Simulation summary

## indium disilicate [Fd3̄m]
hybrid DFT (HSE06) results
calculated band gap: 3.79 eV

## Cd3HgS2Te2 [R3m]
DFT (r2SCAN) results
remark: doubtful: differences from other cells or methods may come from unequal k-meshes, smearings or other settings
bulk modulus B_0: 48 GPa

## HfMn₂TeO₈ [Cmmm], moments aligned ferromagnetically
DFT (PBEsol) results
calculated band gap: 0.00 eV

## CClSb [I4mm]
RPA@r2SCAN results
E_form: 1.12 eV atom⁻¹

## NbRb₃Se₂Te₂ [Fmm2]
hybrid DFT (HSE06) results
average electron effective mass: 0.95 mₑ

## MnGeO2 [Cmc21]
r2SCAN+rVV10 results
average electron effective mass: 0.53 mₑ

## VK₂Cl₃F [Immm], moments aligned ferromagnetically
DFT (PBEsol) results
volume: 22.5 A^3/atom

## WMn2GaB4 [Pmmm]
DFT (PBEsol) results
net spin moment: 0.29 μB/atom

## ordered MoVS₀.₅Te₃.₅ [P3m1], +1% strain along [0001], no Poisson relaxation
rev-vdW-DF2 results
electronic density of states near the Fermi level (within about 0.4 eV): 0.496 states/eV per atom
spin polarization ratio near the Fermi energy: -9.23 %
largest single-site spin moment (m_max): 0.819 μ_B
strain energy: 0.248 meV per atom
σ_uniaxial (tensile > 0): 0.376 GPa

## ZrSi₃CGe₃ [P3m1]
DFT (r2SCAN) results
electronic density of states near the Fermi level (within about 0.2 eV): 0.057 states/eV per atom

## Ni₂FeAlC [P4/mmm]
optB86b-vdW results
remark: doubtful: it includes the strain energy of another functional's geometry
E_form: -0.22 eV atom⁻¹

## Pb₅Se₅S [C2/m]
DFT (PBEsol) results
electronic density of states near the Fermi level (within about 0.4 eV): 0.539 states/eV per atom

## ordered In₀.₈Al₀.₂Sb [Cm]
SG4 results
E_form: -0.02 eV atom⁻¹

## magnesium gallium selenide [P4̄2m]
hybrid DFT (HSE06) results
average electron effective mass: 0.18 mₑ

## Al₃Ga₂InAs₆ [R3]
DFT (PBEsol) results
E_form: -0.34 eV atom⁻¹

## VNbCu₂O₆ [R3], -4.5% strain along [0001], no Poisson relaxation
SevenNet-l3i5+D3(BJ) (machine-learned potential) results
strain energy: 13.45 meV per atom
σ_uniaxial (tensile > 0): -9.352 GPa

## In₂V₃TiGe₂ [P3m1]
r2SCAN+rVV10 results
volume: 17.5 A^3/atom

## Zn₄Ag₄Cu [I4/mmm]
MACE-MPA-0 (machine-learned potential) results
modulus of rigidity (Hill average): 26.19 GPa
Young's modulus (Voigt–Reuss–Hill average): 71.30 GPa
second-order elastic constant C11: 120.2 GPa
second-order elastic constant C12: 53.12 GPa
second-order elastic constant C13: 79.41 GPa
second-order elastic constant C33: 108.0 GPa

## ordered K₀.₅Rb₂.₅CuBr₂ [C2/m]
hybrid DFT (HSE06) results
elastic Debye temperature θ_D: 131.4 K

## NiCo₃Ir [Imm2]
DFT (PBEsol) results
volume: 11.2 A^3/atom

## BiSn₄Ga₂As [Aem2], (001) plane strained biaxially by +1.2%
r2SCAN+SOC results
electronic density of states near the Fermi level (within about 0.4 eV): 0.124 states/eV per atom

## Ag₁₄IrCo [Cmmm]
DFT (PBEsol) results
calculated band gap: 0.00 eV

## ordered Mg₀.₂₅Zn₀.₇₅Te [P4̄3m]
PET-OMat-S (machine-learned potential) results
E_form: -0.57 eV atom⁻¹

## InGa4N5 [Cm]
DFT (r2SCAN) results
minimum distance from Ga to its nearest neighbors: 1.931 Å
longest Ga bond length in the first coordination shell: 1.973 Å